DFT results

## the reaction AlH(iPr-amd)* → AlH* + iPr-amd* on Co(0001), iPr-amd: N,N'-diisopropylacetamidinate
optB88-vdW//rev-vdW-DF2 results
remark: the same calculation in rev-vdW-DF2 missed its lab check
activation energy (E_a) relative to the adsorbed reactant state: 0.48 eV

## tin interstitial in amorphous AlN, charge q = +1, E_F − E_VBM = E_g/2, mean of the per-cell minimum-energy sites
HSE06 on r2SCAN geometries results
remark: not checked against measurements; a learned potential made the glass; the glass settled further in some cells
solution energy (atomic Sn reference): -0.68 eV

## In-Ga-Zn oxide (amorphous, 3:2:1 metal atomic ratio), O atom (bonded to 3 In and 1 Zn at 2.02 to 2.30 Å), pristine, quenched model 1
LAK on r2SCAN geometries results
remark: such values missed their lab check; a learned potential made the glass; the sign means little, as η is near 1
C_Q (e²qQ/h) of ¹⁷O: -2.02 MHz

## Si-terminated bare CoSi₂(111) surface (outermost trilayer Si-Co-Si), Xe atom (no bond to the surface) of reacted XeF2 (split into Xe (with no bond to the surface) and 2 × F (on Si)), 0.91 nm⁻² coverage
PBEsol ΔSCF on r2SCAN+rVV10 geometries results
remark: its lab check passed, but had no case like this; other products may be lower
Xe 3d5/2 core-level binding energy relative to E_F (calibrated against one experimental peak): 669.70 eV

## Al_Zr–V_O pair at the 180° (100) DW in polar o-phase ZrO₂ (Pca2_1), X_2^- mode keeps its sign across the DW, polar layers unshifted, q = +1, pair at (0, 0, 0) and (0.25, -0.25, 0.25) in the nonpolar reference cell, O_3c site, 1 pair/51 Å² of DW
r2SCAN+rVV10 results
distance from Al to its nearest bonded neighbour at the lowest-energy domain-wall site: 1.81 Å
Bader charge of Al at its most stable site at the domain wall: 2.59 e
minimum Al bond length in the lower-energy domain: 1.81 Å
Bader atomic charge of Al in the domain where it is most stable: 2.59 e

## the gas-phase dissociative ionization e⁻ + TaOF → TaO + F⁺ + 2 e⁻
ωB97M-V//ωB97X-D3(BJ) results
remark: not checked against measurements; spin-contaminated
0 K thermochemical limit for the reaction: 23.33 eV

## amorphous Al2O3 with 7.2 OH per nm², reaction C6H6N* + H2O → aniline + OH* at a full inhibitor layer of aniline (bound by aniline + OH* → C6H6N* + H2O; 4.5 per nm²), 1.11 nm² cell
HSE06-D3(BJ)//r2SCAN+rVV10 results
remark: r2SCAN+rVV10 missed its lab check on layers' densities and losses; a higher saddle may lie on the way; one patch of a glass that a learned potential made; the slab has a lower form
activation energy E_a referenced to the adsorbed state: 1.34 eV
E_TS − E(separated reactants): 0.49 eV

## intermetallic PdAl in P2₁3, Al vacancy (V_Al)
r²SCAN results
relaxation volume in a 216-site supercell: -4.5 Å^3
separation between the vacancy center and the closest palladium atom: 2.55 Å

## gaseous SnEtCl2⁻, singlet, anion of: dichloro(ethyl)tin
ωB97X-D3(BJ) results
ZPE correction: 1.807 eV

## fourth transition state in the aqueous cleavage of the Si-O bond of Si(OH)3-OSn(OH)3 (a cluster model of a silicate of Sn) by water (helped by H3PO4), 3 further explicit waters, etchant at 1 mol/L, associative path; at this point: Si-O breaks
ωB97M-V/SMD//B3LYP-D4 results
Wiberg bond index of the Si–O bond to the leaving group: 0.23
intrinsic atomic orbital partial charge on the central silicon atom: 1.90 e
IAO charge on the leaving O: -0.86 e

## clean Ru(0001), tetrakis(dimethylamido)hafnium adsorbed on a full inhibitor layer of N,N-dimethylaniline (bound by PhNMe2 → C8H10N* + ½ H2; 1.9 per nm²), slab cell with a surface area of 1.57 nm²
r2SCAN+rVV10 results
remark: not checked against measurements
adsorption energy of the intact molecule, negative when bound: -0.93 eV

## Cu(111) slab, initially bare, with N surface coverage of 4.6 atoms per square nanometre, A = 0.66 nm² per surface cell
RPBE//r2SCAN+rVV10 results
remark: a rebuilt layer, which a real surface needn't reach; r2SCAN+rVV10 missed its lab check on level shifts
work function Φ: 4.88 eV
work function shift with respect to the unmodified surface: 0.22 eV

## amorphous SiO₂ network, one HF molecule, passing through a ring of 9 Si and 9 O at one periodic cell's bottleneck, centred 2.19 Å from the nearest atom of the undisturbed structure, closest contact 1.76 Å between H of the gas and O of the glass
r2SCAN+rVV10 results
remark: a learned potential made the glass
distance covered in the barrier-crossing hop: 4.6 Å
net displacement of the most displaced host atom in the barrier-crossing event: 0.1 Å
single-hop migration barrier from the shallower site (coarser settings): 0.45 eV
single-hop migration barrier from the deeper site (coarser settings): 0.60 eV

## baddeleyite-type hafnia, Co-on-Hf substitution (Co_Hf), total spin moment of 5 μB in the 0 charge state and 4 μB in the -1 charge state
HSE06 results
remark: the same atoms are lower as another defect; from an extrapolated curve; such values missed their lab check
reorganization energy in charge state 0, from the optimized geometry of charge state -1: 1.02 eV
electron–phonon coupling strength (Huang–Rhys factor) in charge state 0, from the geometry of charge state -1: 31

## the gas-phase dissociative electron attachment e⁻ + Se(CF3) → Se⁻ + CF3
r2SCAN-D4//ωB97X-D3(BJ) results
remark: not checked against measurements
0 K thermochemical limit for the reaction: 0.53 eV

## amorphous Y₂Si₂O₇ network, reaction Si-O + H2O → Si-OH + H-O of one molecule with one Si-O bond, at the bond site of the lowest-energy saddle point identified
PBE0-D3(BJ) on r2SCAN+rVV10 geometries results
remark: barely checked against measurements; a learned potential made the glass; probably about 0.2 eV too low, to judge by coupled cluster on molecules; the search is unsure in glasses with a metal; the molecule may have easier ways to react; the attacked bond doesn't fully break; a higher saddle may lie on the way; includes the molecule's move from another atom, where it may react more easily
ΔE‡ relative to the molecule's lowest minimum beside the bond: 0.94 eV

## clean Mo(110), surface Mo atom (bonded to 10 Mo, and to S of the adsorbate; level with the adsorbate-free surface's top heavy atom; one of 3 alike) beside reacted COS (split into CO (on Mo) and S (on Mo)), 0.89 nm⁻² coverage
PBEsol ΔSCF on r2SCAN+rVV10 geometries results
remark: its lab check passed, but had no case like this; other products may be lower
Mo 3d5/2 core-level binding energy relative to E_F (calibrated against one experimental peak): 227.79 eV
ΔBE(Mo 3d5/2) vs. the substrate peak: -0.11 eV

## Ca-substituted m-phase Hf₀.₅Zr₀.₅O₂ (P21/c) with a Ca cation fraction of 3.12% and a compensating O-vacancy fraction of 1.56%, film constrained in plane to the (001) net of the polar phase, biaxially strained by 0%, own lowest-energy orientation, alloy modeled by one Zr₁₆Hf₁₅CaO₆₃ SQS
r²SCAN results
remark: not checked against measurements
min(a_pc, b_pc, c_pc): 5.056 Å
length of the middle pseudocubic axis: 5.269 Å
longest pseudocubic lattice constant: 5.309 Å

## amorphous GaZnO_x (Ga/Zn = 1/2), Zn atom (bonded to 4 O at 1.92 to 2.10 Å), pristine, quenched model 2
HSE06 on r2SCAN geometries results
remark: such values missed their lab check; a learned potential made the glass
zinc-67 quadrupolar coupling C_Q: 18.0 MHz

## gaseous NbMe, name: methylniobium
ωB97M-V//ωB97X-D3(BJ) results
remark: not checked against measurements
IP_vert: 6.67 eV
IE_ad: 6.60 eV
EA_vert: 0.65 eV

## biaxially strained (−3.0%) clean Si(001)-(2×1), reaction Sb (second layer) + Si (top layer) → Sb (top layer) + Si (second layer) (direct exchange between the top two layers; the two bonded atoms swap places directly, with no adatom or vacancy to help), lateral cell area of 2.22 nm²
transition-state theory on rev-vdW-DF2//r2SCAN+rVV10 results
remark: not checked against measurements
log10 of k in 1/s for the activated step at a temperature of 400 °C: 10.6
log10 of k in 1/s for the activated step at a temperature of 600 °C: 11.2
log10 of k in 1/s for the activated step at a temperature of 800 °C: 11.6
log10 of k in 1/s for the activated step at a temperature of 1000 °C: 11.8

## reaction Ti(CH3CH(CH2)CH3)(N(CH3)2)2Cl* → Ti(N(CH3)2)2Cl* + CH3CH(CH2)CH3* on Al-terminated Al3Ti(110)
r2SCAN+rVV10//rev-vdW-DF2 results
remark: the same calculation in rev-vdW-DF2 missed its lab check
activation energy (E_a) relative to the adsorbed reactant state: 0.58 eV

## reaction MoBr* → Mo* + Br* on Mo/N-terminated β-Mo2N(001)
rev-vdW-DF2 results
remark: this method missed its lab check
activation energy (E_a) relative to the adsorbed reactant state: 0.36 eV

## In-Ga-Zn oxide (amorphous, 3:1:2 metal atomic ratio), O atom (bonded to 3 In and 1 Zn; 2.86 Å from the defect) at an O vacancy (charge 0; the missing O was bonded to 2 In and 2 Zn; nearest metals Zn at 1.7 Å, In at 2.0 Å, Zn at 2.3 Å, In at 2.5 Å and In at 3.2 Å)
LAK on r2SCAN geometries results
remark: such values missed their lab check; a learned potential made the glass; it may ionize in a larger cell
C_Q (e²qQ/h) of ¹⁷O: -1.56 MHz

## Si₃H₈ adsorbate on the Co/Si-terminated CoSi(100) facet
rev-vdW-DF2 results
remark: this method missed its lab check on binding energies; an adsorbate has partly split; some starts fell apart, so it may be short-lived
adsorption Gibbs free energy ΔG_ads(T, p) at T = 200 °C and p = 10 Pa, harmonic approximation: -2.01 eV
adsorption Gibbs free energy ΔG_ads(T, p) at T = 300 °C and p = 10 Pa, harmonic approximation: -1.70 eV
adsorption Gibbs free energy ΔG_ads(T, p) at T = 400 °C and p = 10 Pa, harmonic approximation: -1.40 eV

## Hf substitutional at the S site of freestanding single-layer 1T-HfS₂
r2SCAN+rVV10+SOC results
remark: such values missed their lab check
acceptor ionization energy (1−/0): 1.64 eV
E_CBM - E(1−/0): -0.08 eV
defect level ε(0/-1) with respect to the vacuum level: -5.00 eV
E(2−/1−) - E_VBM: 2.09 eV
E_CBM - E(2−/1−): -0.53 eV
defect level ε(-1/-2) with respect to the vacuum level: -4.55 eV

## In-Ga-Zn oxide (amorphous, 4:1:1 metal atomic ratio), O atom (bonded to 3 In and 1 Ga; 3.38 Å from the defect) at an O vacancy holding two H (charge 0; as two H on metals; the missing O was bonded to 3 In and 1 Zn; nearest metals In at 2.1 Å, In at 2.1 Å, In at 2.1 Å, In at 3.3 Å and In at 3.8 Å)
r²SCAN results
remark: such values missed their lab check; a learned potential made the glass; includes a lasting rearrangement of the glass
C_Q (e²qQ/h) of ¹⁷O: -1.89 MHz
EFG asymmetry parameter η: 0.53

## F_O defect in a-In-Ga-Zn-O with a cation ratio of In:Ga:Zn = 5:1:6, originally fourfold-coordinated O site, 2.03 Å to In, 2.05 Å to Zn, 2.09 Å to In, 2.44 Å to Zn, Fermi level at the bottom of the conduction band, ½F₂ and ½O₂ as references
r²SCAN results
remark: a learned potential made the glass; not checked against measurements; one site in one model
formation energy in charge state +1: -1.68 eV

## In-Ga-Zn oxide (amorphous, 1:3:6 metal atomic ratio), O atom (bonded to 1 Ga and 2 Zn; 2.81 Å from the defect) at interstitial H (charge -1; as H on metal; nearest metals Ga at 1.7 Å, Zn at 1.8 Å, Ga at 2.2 Å, Ga at 2.6 Å and In at 3.5 Å)
LAK on r2SCAN geometries results
remark: such values missed their lab check; a learned potential made the glass; usually not the lowest form at this charge
C_Q (e²qQ/h) of ¹⁷O: 4.00 MHz

## reaction C2H2* → 2 CH* on Al-terminated θ-CuAl2(001)
harmonic transition-state theory on RPBE//rev-vdW-DF2 results
remark: the surface itself rearranges
lg(k_fwd/s⁻¹) at 200 °C: -0.7
lg(k_fwd/s⁻¹) at 300 °C: 1.7
lg(k_fwd/s⁻¹) at 400 °C: 3.4
300 °C reverse rate constant per site at unit coverages, log10(k/s⁻¹): -5.9
log10 of the probability of reaction per surface impingement from the gas at 300 °C: -0.4

## Li2PdAl in F-43m
LAK results
remark: not checked against measurements
ρ₀λ product (constant mean free path approximation): 8.21 ×10⁻¹⁶ Ω m²

## amorphous InGaZnO4, hydroxyl's O at interstitial H (charge +1)
r2SCAN with a full core hole results
remark: such values missed their lab check; a learned potential made the glass; some sites aren't minima in HSE06; some sites include a lasting rearrangement of the glass
mean O K-edge absorption threshold energy over the 11 sites coordinated to 1 In and 2 Zn (defined at 0.25 Mb, 1 eV broadening, energy axis calibrated on the measured ZnO peak): 533.68 eV
site-averaged O K-edge XANES centroid (61 sites, range 528–548 eV, broadening 1 eV, aligned to the experimental ZnO peak): 539.42 eV
center of gravity of the O K-edge absorption spectrum between 528 and 548 eV (broadened by 1 eV, calibrated against the measured peak of ZnO, lowest of 61 sites): 538.96 eV
center of gravity of the O K-edge absorption spectrum between 528 and 548 eV (broadened by 1 eV, calibrated against the measured peak of ZnO, highest of 61 sites): 540.09 eV
O K-edge centroid scatter (1σ, 61 sites): 0.24 eV
mean O K-edge absorption centroid energy of the 4 O atoms bonded to 1 Ga and 1 Zn (window 528–548 eV, broadening 1 eV, energy scale calibrated to the measured peak of ZnO): 539.35 eV